First-principles data

[optPBE-vdW] (100)-oriented YNbSi surface (No. 139), 7.9 Å film (remark: doubtful: it includes the strain energy of another functional's geometry): surface energy σ = 1.85 J/m²
[PBEsol+U] (010)-oriented GdSi surface (No. 62), 5.8 Å film (remark: doubtful: it includes the strain energy of another functional's geometry): surface energy σ = 1.31 J/m²